Computed values

When an inhibitor layer of benzenethiol (bound by PhSH → C6H5* + S* + ½ H2) on bare W(110) (1.48 nm² cell) is calculated with rev-vdW-DF2//r2SCAN+rVV10 (remark: r2SCAN+rVV10 missed its lab check on layers' densities and losses; the first product reacted further; this form may be reached only by further steps), the reaction energy per added molecule (from 0 to 0.7 per nm²) is -5.36 eV, the reaction energy per added molecule (from 0.7 to 1.3 per nm²) is -5.47 eV, the reaction energy per added molecule (from 1.3 to 2 per nm²) is -4.55 eV and the reaction energy per added molecule (from 2 to 2.7 per nm²) is -2.56 eV.

When an inhibitor layer of trimethoxy(propyl)silane (bound by Si(nPr)(OMe)3 → SiC6H15O3* + ½ H2) on clean (111) facet of Cu (supercell area of 1.48 nm²) is calculated with r2SCAN+rVV10 (remark: this method missed its lab check on layers' densities and losses; this layer may not form), the reaction energy per added molecule (from 0 to 0.7 per nm²) is -0.35 eV and the reaction energy per added molecule (from 0.7 to 1.3 per nm²) is -0.28 eV.

We ran rev-vdW-DF2//r2SCAN+rVV10 on an inhibitor layer of hexanethiol (bound by HexSH + OH* → C6H13S* + H2O) on amorphous SiO2 with 4.1 OH per nm² (1.45 nm² cell) (remark: r2SCAN+rVV10 missed its lab check on layers' densities and losses; one patch of a glass that a learned potential made; the slab has a lower form; this layer may not form) and found that its reaction energy per added molecule (from 0 to 0.7 per nm²) is -0.03 eV, its reaction energy per added molecule (from 0.7 to 1.4 per nm²) is 0.23 eV, its reaction energy per added molecule (from 1.4 to 2.1 per nm²) is 0.14 eV and its reaction energy per added molecule (from 2.1 to 2.8 per nm²) is 0.29 eV.

When an inhibitor layer of bis(dimethylamino)dimethylsilane (bound by SiMe2(NMe2)2 + H* → SiC4H12N* + C2H7N) on amorphous HfO2 with 6.7 OH per nm² (1.19 nm² cell) is calculated with rev-vdW-DF2//r2SCAN+rVV10 (remark: r2SCAN+rVV10 missed its lab check on layers' densities and losses; one patch of a glass that a learned potential made; sensitive to the site; the full layer is bonded otherwise than a lone molecule), the reaction energy per added molecule (from 0.8 to 1.7 per nm²) is -1.14 eV and the reaction energy per added molecule (from 1.7 to 2.5 per nm²) is -0.39 eV.

When an ordered monolayer of the amine C12H27N (R-NH2 → RNH2*, R = dodecyl) on bare (100)-oriented TiN surface is calculated with BEEF-vdW on rev-vdW-DF2 geometries (remark: not checked against measurements; a small difference, which magnifies errors), the reaction energy per added molecule (on going from 3.20 to 3.74 per nm², negative if favourable) is 0.9 eV and the reaction energy per added molecule (on going from 3.74 to 4.48 per nm², negative if favourable) is -3.0 eV.

We ran RPBE//r2SCAN+rVV10 on an inhibitor layer of pyridine (bound by pyridine → C5H4N* + H*) on clean C54-TiSi₂(001) (supercell area of 1.57 nm²) (remark: r2SCAN+rVV10 missed its lab check on layers' densities and losses; the slab has a lower form) and found that its reaction energy per added molecule (from 3.8 to 4.5 per nm²) is 2.49 eV.

We ran ωB97M-V//r2SCAN+rVV10 on an inhibitor layer of trimethoxy(phenyl)silane (bound by SiPh(OMe)3 + H* → SiC8H11O2* + CH4O) on amorphous Si₃N₄ surface with 4.3 NH₂ nm⁻² and 4.3 NH nm⁻² (supercell area of 1.16 nm²) (remark: r2SCAN+rVV10 missed its lab check on layers' densities and losses; one patch of a glass that a learned potential made; the slab has a lower form; this layer may not form) and found that its reaction energy per added molecule (from 0 to 0.9 per nm²) is -0.59 eV, its reaction energy per added molecule (from 0.9 to 1.7 per nm²) is -0.51 eV and its reaction energy per added molecule (from 1.7 to 2.6 per nm²) is 0.22 eV.

We ran rev-vdW-DF2 on an ordered monolayer of the thiol C12H26S (R-SH → RS* + ½ H2, R = dodecyl) on clean Ag(111) single-crystal surface (remark: not checked against measurements; without the metal adatoms that real thiolates bind; a small difference, which magnifies errors) and found that its reaction energy per added molecule (on going from 3.97 to 4.63 per nm², negative if favourable) is -1.7 eV and its reaction energy per added molecule (on going from 4.63 to 5.56 per nm², negative if favourable) is -1.5 eV.

When an ordered monolayer of the alkyne C14H26 (Si-H* + R-C≡CH → Si-CH=CHR*, R = dodecyl) on Si(111), with one H on each top Si atom is calculated with rev-vdW-DF2 (remark: not checked against measurements; a small difference, which magnifies errors), the reaction energy per added molecule (on going from 3.13 to 3.91 per nm², negative if favourable) is -3.4 eV and the reaction energy per added molecule (on going from 3.91 to 5.21 per nm², negative if favourable) is -0.8 eV.

When an ordered monolayer of the sulfonic acid C12H26O3S (R-SO3H → RSO3* + ½ H2, R = dodecyl) on clean Ru(0001) single-crystal surface is calculated with BEEF-vdW on rev-vdW-DF2 geometries (remark: not checked against measurements; a small difference, which magnifies errors), the reaction energy per added molecule (on going from 3.17 to 3.97 per nm², negative if favourable) is -2.7 eV and the reaction energy per added molecule (on going from 3.97 to 4.54 per nm², negative if favourable) is -1.1 eV.

When an inhibitor layer of thiophene (bound by thiophene → C4H4S*) on clean (110) facet of Mo (supercell area of 1.54 nm²) is calculated with rev-vdW-DF2//r2SCAN+rVV10 (remark: r2SCAN+rVV10 missed its lab check on layers' densities and losses), the reaction energy per added molecule (from 0 to 0.7 per nm²) is -4.17 eV, the reaction energy per added molecule (from 0.7 to 1.3 per nm²) is -4.15 eV and the reaction energy per added molecule (from 1.3 to 2 per nm²) is -4.05 eV.

We ran HSE06-D3(BJ)//r2SCAN+rVV10 on an inhibitor layer of acetic acid (bound by AcOH + OH* → C2H3O2* + H2O) on amorphous WO3 with 4.1 OH per nm² (a model of tungsten's native oxide) (1.46 nm² cell) (remark: r2SCAN+rVV10 missed its lab check on layers' densities and losses; another form might fill its gaps; one patch of a glass that a learned potential made) and found that its reaction energy per added molecule (from 2.7 to 3.4 per nm²) is 0.43 eV and its reaction energy per added molecule (from 3.4 to 4.1 per nm²) is 0.68 eV.

We ran rev-vdW-DF2//r2SCAN+rVV10 on an inhibitor layer of butylphosphonic acid (bound by BuPO3H2 → PC4H10O3* + ½ H2) on clean (111) facet of Pt (supercell area of 1.67 nm²) (remark: r2SCAN+rVV10 missed its lab check on layers' densities and losses; the full layer is bonded otherwise than a lone molecule) and found that its reaction energy per added molecule (from 4.2 to 4.8 per nm²) is -1.01 eV and its reaction energy per added molecule (from 4.8 to 5.4 per nm²) is 1.01 eV.

We ran r2SCAN+rVV10 on rev-vdW-DF2 geometries on an ordered monolayer of the phosphonic acid C18H39O3P (R-PO(OH)2 → RPO3H* + ½ H2, R = octadecyl) on clean Au(111) single-crystal surface (remark: not checked against measurements; without the herringbone reconstruction; a small difference, which magnifies errors) and found that its reaction energy per added molecule (on going from 3.43 to 3.92 per nm², negative if favourable) is -2.4 eV and its reaction energy per added molecule (on going from 3.92 to 4.58 per nm², negative if favourable) is -2.5 eV.

We ran HSE06-D3(BJ)//r2SCAN+rVV10 on an inhibitor layer of trimethoxy(phenyl)silane (bound by SiPh(OMe)3 + H* → SiC8H11O2* + CH4O) on OH-terminated amorphous Al₂O₃ (7.2 OH nm⁻²) (supercell area of 1.11 nm²) (remark: r2SCAN+rVV10 missed its lab check on layers' densities and losses; one patch of a glass that a learned potential made; sensitive to the site; the slab has a lower form) and found that its reaction energy per added molecule (from 0 to 0.9 per nm²) is -1.40 eV and its reaction energy per added molecule (from 0.9 to 1.8 per nm²) is -1.15 eV.

We ran rev-vdW-DF2 on an ordered monolayer of the phosphonic acid C8H19O3P (R-PO(OH)2 → RPO3H* + H*, R = octyl, H* on a surface anion) on pristine (-111) facet of monoclinic-phase ZrO₂ (remark: not checked against measurements; a small difference, which magnifies errors; at one density or more, a proton has passed between the heads, so the equation gives their average form; at one density or more, protons moved, so the layer isn't quite the equation's product) and found that its reaction energy per added molecule (on going from 2.25 to 4.51 per nm², negative if favourable) is -2.3 eV.